crystal  space group  case  method  remark  result
the reaction Ir(CH2CHCH2)3(g) → Ir(s) + 2 CH2CCH2(g) + 3/2 C2H2(g) + 2 H2(g)  -  -  rev-vdW-DF2  this method missed its lab check, putting depositions too far uphill  reaction energy without zero-point or thermal corrections 5.41 eV; free energy change of the reaction at 200 °C, 1 bar of each gas 1.40 eV; free energy change of the reaction at 300 °C, 1 bar of each gas 0.71 eV; free energy change of the reaction at 400 °C, 1 bar of each gas 0.01 eV
zirconium disilicide  Cmcm  vacancy-mediated Y diffusion, on Zr's site, paired with a Zr vacancy, axes c < a < b  optB86b-vdW on r2SCAN geometries  not checked against measurements  Eb(solute–vacancy), with Eb > 0 for attraction -0.02 eV
reaction Ru(Me-amd)2(CO)2* → Ru(CH3NC(CH3)NCH2)(Me-amd)(CO)2* + H* on Ru(0001) precovered with 10.1 H per nm²  -  1.59 nm² cell, Me-amd: N,N'-dimethylacetamidinate  RPBE//rev-vdW-DF2  a stray imaginary mode, so a lower structure may lie near; the search may have missed a lower arrangement of the layer  apparent activation energy relative to the gas-phase reactant 1.15 eV
wurtzite cadmium selenide  -  Ir-on-Cd substitution  r2SCAN+rVV10  -  Bader charge on Ir for defect charge state q = +2 0.32 e; Bader charge on Ir for defect charge state q = 0 0.27 e
reaction Hf(NH2)Cp2Cl2* → HfCp2(NH)Cl2* + H* on Hf/N-terminated HfN(100)  -  -  harmonic transition-state theory on optB88-vdW//rev-vdW-DF2  the same calculation in rev-vdW-DF2 missed its lab check on barriers; an adsorbate's ring lies on the surface, and has nearly left its metal  log10(kf/s⁻¹) at 200 °C 3.7; log10(kf/s⁻¹) at 300 °C 5.2; log10(kf/s⁻¹) at 400 °C 6.3
V_O + H near the interface of a-La2O3 on a-SiO2  -  0.3 Å from interface 1 on the amorphous SiO2 side  HISS  one site in one model; the passivant doesn't stay bonded at the defect; includes a wider rearrangement of the stack; an unsure charge correction; its depth differs with its charge; the same calculation in HSE06 missed its lab check  (+3/+1) charge transition level above the VBM of amorphous La2O3 2.00 eV
silicon (100)-(2×1) surface with one OH group and one hydrogen atom per dimer and the groups lined up on one side of the row  -  band of the bend of OH bonded to Si (mixed with the Si-O stretch of OH bonded to Si; motion of the slab's own bonds; 4 modes per cell), lateral cell size 1.2 nm²  r2SCAN+rVV10  -  relative contribution of the named vibration to the band 70 %
CH3CCHC(CH3)O* + O* formation from acetylacetonate (acac*) on Co/Si-terminated CoSi2(110)  -  acac: acetylacetonate  harmonic transition-state theory on RPBE//rev-vdW-DF2  -  log10(kf/s⁻¹) at 200 °C 6.4; log10(kf/s⁻¹) at 300 °C 7.5; log10(kf/s⁻¹) at 400 °C 8.4; 300 °C reverse rate constant per site at unit coverages, log10(k/s⁻¹) -3.9
titanium diboride  P6/mmm  Mg interstitial defect  r2SCAN  not checked against measurements; may not be converged with the cell's size; it pushes an atom of B off its site  Mg defect formation energy (reference: elemental bulk Mg) 11.94 eV
bare Al(111) substrate  -  ordered monolayer of the carboxylic acid C8H8O2 (R-COOH → RCOO* + ½ H2, R = benzyl), 4.15 molecules per square nanometre, with 2 in the computational cell  BEEF-vdW on rev-vdW-DF2 geometries  not checked against measurements  bare-substrate work function 4.28 eV
O vacancy with 2 H atoms added near the interface between orthorhombic Hf0.5Zr0.5O2(100) and amorphous SiO2  -  orthorhombic Hf0.5Zr0.5O2 side, distance to interface 1 = 3.0 Å  r2SCAN  one site in one model; the passivant doesn't stay bonded at the defect; its depth differs with its charge; this method missed its lab check  oxygen-hydrogen bond length, charge state +4 0.970 Å; O-H stretch harmonic vibrational frequency in the +4 charge state 3623 cm-1; anharmonic oxygen-hydrogen stretching wavenumber, charge +4 3406 cm-1; harmonic O–D stretching frequency, charge state +4 2638 cm-1; anharmonic stretch wavenumber of the O-D bond, charge +4 2523 cm-1
freestanding (101)-oriented tetragonal HfO2 (P42/nmc) thin film with a thickness of 3 cation layers  -  reference cell for hkl: 3.6 × 3.6 × 5.2 Å, adsorbate loading per face: 4 H2O per 45 Å²  HSE06 on r2SCAN+rVV10 geometries  the same calculation in r2SCAN+rVV10 missed its lab check; the bare film is only metastable; it may have no barrier to the lower form; only metastable  adsorption energy per H2O relative to the bare film (negative if favorable) -0.964 eV
a-InGaZnO (In:Ga:Zn = 2:3:1)  -  O atom (bonded to 2 Ga and 1 Zn; 2.56 Å from the defect) at an O vacancy holding one H (charge +1; as H on metal; the missing O was bonded to 1 In, 2 Ga and 1 Zn; nearest metals Ga at 2.0 Å, Zn at 2.1 Å, In at 2.3 Å, Ga at 2.4 Å and Ga at 3.4 Å)  LAK on r2SCAN geometries  such values missed their lab check; a learned potential made the glass; includes a lasting rearrangement of the glass; the sign means little, as η is near 1  C_Q (e²qQ/h) of ¹⁷O -4.01 MHz
one N atom on free-standing graphene with a hole left by removing the six carbons of one ring  -  where the atom lands  HSE06-D3(BJ) on r2SCAN+rVV10 geometries  -  μ_anti,max (PAW sphere) 0.58 μB; largest local magnetic moment (magnitude, within the PAW sphere) 0.58 μB
fluorinated bixbyite Y2O3(111) slab with a bridging F surface density of 3.1 nm⁻²  -  etch step *YF2 + *O + HF(g) + HF(g) → *YF2-F + *O-H + HF(g) (HF splitting its H-F bond over YF2 and O, with a second HF as the proton's relay), periodic slab with a lateral area of 1.94 nm²  RPBE//r2SCAN+rVV10  not checked against measurements  reaction energy from separated reactants to separated products -1.13 eV; reaction energy from separated reactants to separated products at the most favorable site found -1.11 eV
alpha-stannous oxide  -  Li interstitial defect  DD-RSH-CAM + a hydrogenic model with r2SCAN's band mass  an unsure finite-size correction; a lower state may be missing; the host's gap may be too wide; this method missed its lab check  (+/0) charge transition level above the VBM 0.55 eV
aluminum nitride  -  complex formed by a Li-on-Al substitution and a H interstitial defect, charge +1, spin 1, about Cs symmetry, nucleus: N with 3 Al at 1.90 to 1.94 Å and 1 Li at 2.03 Å, with the most spin, mean of 2 alike  HSE06  the ground state is unsure  isotropic hyperfine parameter A_iso of ¹⁴N 9.51 MHz; axial part b of the ¹⁴N hyperfine interaction (A∥ = a_iso + 2b) 17.6 MHz; ¹⁴N NQCC 5.67 MHz; asymmetry parameter of the electric-field-gradient (EFG) tensor 0.05; Voronoi spin population of the atom 0.753 electrons; PAW-sphere s spin population of the atom 0.017 electrons
α-aluminum oxide  -  complex formed by a Ca-on-Al substitution and a Zr-on-Al substitution, charge +1, spin 1/2, about C1 symmetry, nucleus: Al with 6 O at 1.80 to 2.01 Å, 1.97 Å from the atom with the most spin  DD-PBE0 on HSE06 geometries  -  ²⁷Al nuclear quadrupole coupling constant (NQCC) 4.80 MHz; Voronoi spin population of the atom -0.008 electrons
amorphous In-Ga-Zn oxide (In:Ga:Zn = 5:1:3)  -  In atom (neighbours O at 2.04, 2.09, 2.10, 2.15 and 2.15 Å; nearest metal In at 3.08 Å; 2.69 Å from the defect) at an O vacancy with one H 2.3 Å away (charge 0; as H on metal; the missing O was bonded to 3 In and 1 Zn; the metals nearest to the vacant site are In at 1.9 Å, In at 2.0 Å, In at 2.7 Å, Zn at 2.7 Å and In at 3.4 Å)  r2SCAN  not checked against measurements; a learned potential made the glass; the structure isn't a minimum in HSE06; this method's Ga and In couplings were 30 to 70% too small in two measured radicals; the isotropic part lacks core polarization; this form is never the stable one in HSE06  Fermi contact term for ¹¹⁵In -29.5 MHz; principal value of A(¹¹⁵In) with the smallest magnitude -26.5 MHz; intermediate-magnitude principal value of the ¹¹⁵In hyperfine tensor -30.6 MHz; strongest principal hyperfine coupling to the indium-115 nucleus -31.4 MHz
V_S carrying 2 extra H atoms near the amorphous Al2O3/single-layer MoS2 interface  -  1L-MoS2 side of interface 1, defect-interface separation 1.5 Å  r2SCAN+rVV10  one site in one model; a broken-symmetry spin state; not checked against measurements  binding energy of 2 H relative to free atoms (positive = bound), in charge state -1 before and after 5.38 eV; binding energy (positive if bound) relative to 2 free H atoms (Fermi level at the CBM of monolayer MoS2) 5.53 eV
amorphous InGaZnO4 of low density (5.53 g/cm³)  -  O atom (neighbours Zn at 1.94 Å (which has 4 O), Zn at 2.13 Å (4 O), In at 2.14 Å (6 O), In at 2.22 Å (3 O); 2.91 Å from the defect) at an O vacancy with one H 2.6 Å away (charge -1; as H on metal; the missing O was bonded to 2 In and 1 Zn; the metals nearest to the vacant site are In at 1.5 Å, In at 1.9 Å, Zn at 3.3 Å, Zn at 3.4 Å and Zn at 3.5 Å)  r2SCAN  such values missed their lab check; a learned potential made the glass; the structure isn't a minimum in HSE06; metals trap two of the electrons, and in HSE06 such forms are almost never as stable as charge +1  C_Q (e²qQ/h) of ¹⁷O 1.89 MHz; EFG tensor asymmetry 0.64
interstitial O near the interface of SiO2 on Si(001) (model 3)  -  0.1 Å into the Si from interface 1, bonded to 2 Si at charge 0, bonded to 2 Si at charge -2  r2SCAN  one site in one model; its rebonding leaves an atom further out short of a bond; the same calculation in HSE06 missed its lab check  spacing of the (q/q−1) and (q+1/q) charge transition levels, U_eff = ε(q/q−1) − ε(q+1/q), at q = -1 -2.62 eV
dissociation of adsorbed SiBrN(CH3)2 into adsorbed SiN(CH3)2 and Br on Si/Ti-terminated C54 TiSi2(131) (a < b < c setting)  -  -  RPBE//rev-vdW-DF2  a pose with a barely broken bond is lower; an earlier saddle may be higher; the top lies below the separated reactants or products  reaction barrier measured from the adsorbed reactant -0.08 eV
gas-phase dissociative ionization e⁻ + NbCl5(OMe2) → NbCl5⁺ + Me2O + 2 e⁻  -  -  B2GP-PLYP-D3(BJ)//ωB97X-D3(BJ)  not checked against measurements  Eth (thermochemical, 0 K) 10.98 eV
the transition state in the aqueous cleavage of the Zr-O bond of Zr(OH)3-OZr(OH)3 (a cluster model of ZrO2) by water  -  4 further explicit waters, in pure water, hydrolysis; at this point: Zr-O breaks  B3LYP-D4/C-PCM  -  Zr–O distance to the leaving group 2.762 Å; imaginary frequency magnitude 79 cm-1
gaseous Zr(OMe)4(OMe2)  -  name: (dimethyl ether)tetramethoxozirconium  binary-encounter-Bethe (BEB) theory on G0W0 levels//ωB97X-D3(BJ)  not checked against measurements  10 eV total electron ionisation (EI) cross-section 0.129 Å²; 12 eV total electron ionisation (EI) cross-section 1.55 Å²; 15 eV total electron ionisation (EI) cross-section 4.29 Å²; 20 eV total electron ionisation (EI) cross-section 11.3 Å²; 30 eV total electron ionisation (EI) cross-section 21.5 Å²; 50 eV total electron ionisation (EI) cross-section 30.6 Å²
(010)-oriented β-Ga2O3 with a hydroxylated surface, 5.8 terminal and 5.8 bridge-bonded OH per nm²  -  reaction O-H* + HfCl4 → O-HfCl3* + HCl (first ligand exchange), 1.37 nm² slab cell  rev-vdW-DF2//r2SCAN+rVV10  r2SCAN+rVV10 missed its lab check on barriers; a higher saddle may lie on the way; the path ends above the lowest product, and the step's own rise may be far lower  energetic span δE, max(Ej − Ei) with state j after state i, desorption included 1.63 eV
interfacial Pt in the Mo(110)/Si3N4(0001) coincidence interface (beta polymorph of Si3N4)  -  on the most strongly compressed Mo site, 1.05 nm²/solute, 15:2 matched surface cells, rotated 19.5°, Si3N4 strained by 3.6%/1.5%  r2SCAN  not checked against measurements; an idealized interface, with no sites tried inside the Si3N4  E_seg vs. substitutional solute in bulk Mo (E_seg < 0: segregation favored) 0.34 eV
InMe3 adsorbed on hydroxylated tetragonal SrTiO3(001), SrO-ended, with 3.3 OH that bridge two Sr and 3.3 lattice OH per nm²  -  molecular adsorption, coverage 0.83 nm⁻²  HSE06-D3//r2SCAN+rVV10  not checked against measurements; the real surface's reconstruction is left out; the surface is metastable, as it has a lower form; a bond of the surface opens  E_ads (negative for stable adsorption) -1.85 eV
cubic zinc-blende GaN with 16.7% of the cations substituted by Li and 16.7% by Nb  -  fully relaxed Ga32Li8Nb8N48 supercell, one special quasi-random structure  PBEsol  not checked against measurements  total energy relative to the wurtzite structure -18.8 meV per formula unit
m-phase HfO2(001) on an amorphous SiO2 layer  -  Si atom (bonded to 4 O at 1.58 to 1.80 Å; 3.1 Å from the defect's centre; 3.8 Å into the amorphous SiO2 from the interface) at an O vacancy (charge +2; 2.0 Å into the amorphous SiO2 from the interface) in a stack  PBEsol ΔSCF on HSE06 geometries  atoms' shifts narrowly missed their lab check; one small model of the interface; atoms move off their sites; the frozen core made Si's shifts 12% too large in test molecules  ΔBE(Si 2p) vs. the interior mean of defect-free amorphous SiO2 1.41 eV; Si 2p initial-state shift with respect to the average binding energy in the interior of the amorphous SiO2 without the defect 1.60 eV; Si 2p CLS, screening part (ref. mean line inside defect-free a-SiO2) -0.19 eV
ordered Hf0.5Zr0.5O2  P-1  Ag-on-Zr substitution, alloy with ordered site occupancies, growth conditions best suited to forming the defect, μ_Ag − μ_Ag(elemental) = 0 eV, μ_Zr − μ_Zr(elemental) = -9.04 eV  r2SCAN with HSE06 band edges  not checked against measurements  formation energy (charge +1, Fermi level at VBM) 3.01 eV; formation energy (charge 0, Fermi level at VBM) 4.25 eV; formation energy (charge -1, Fermi level at VBM) 5.36 eV; formation energy (charge -2, Fermi level at VBM) 7.60 eV; formation energy (charge -3, Fermi level at VBM) 10.61 eV; defect formation energy at mid-gap 2.22 eV